1. CsGa2Ta8Te8 [P4/m]: DFT (r2SCAN) net magnetization 0.00 Bohr magnetons per atom
2. ScMg2Si2 [P4/mbm]: DFT (r2SCAN) net magnetization 0.00 Bohr magnetons per atom
3. CaCo2Si2 [Pnma]: DFT (r2SCAN) net magnetization 0.00 Bohr magnetons per atom
4. Sr7LaCu4(CO4)(AsO4)7 [Pm]: r²SCAN+U net magnetization 0.00 Bohr magnetons per atom
5. Sr2SiAs2TeO12 [C2/m]: hybrid DFT (HSE06) net magnetization 0.00 Bohr magnetons per atom
6. diarsenic pentasulfide (As2S5) [Fdd2]: r²SCAN+rVV10 net magnetization 0.00 Bohr magnetons per atom
7. CoPdPt [P-3m1]: DFT (r2SCAN) net magnetization 0.00 Bohr magnetons per atom
8. MgInAlAs2Te [P6_3mc]: r²SCAN+rVV10 net magnetization 0.00 Bohr magnetons per atom
9. Rb4TiSiAs4 [I222]: r²SCAN+rVV10 net magnetization 0.00 Bohr magnetons per atom
10. MoSi2 [Pnma]: DFT (r2SCAN) net magnetization 0.00 Bohr magnetons per atom
11. Ag2BeGeS4 [Pmn2_1]: hybrid DFT (HSE06) net magnetization 0.00 Bohr magnetons per atom
12. Zr11N12 [R-3m]: DFT (r2SCAN) net magnetization 0.00 Bohr magnetons per atom
13. dicesium dimolybdate (Cs2Mo2O7) [P-1]: DFT (r2SCAN) net magnetization 0.00 Bohr magnetons per atom
14. Ta3Zn [Pm-3n]: DFT (r2SCAN) net magnetization 0.00 Bohr magnetons per atom
15. Ba4Ti4Ge5O22 [C2/m]: hybrid DFT (HSE06) net magnetization 0.00 Bohr magnetons per atom
16. Pa4N5Te3 [P4/nmm]: DFT (r2SCAN) net magnetization 0.00 Bohr magnetons per atom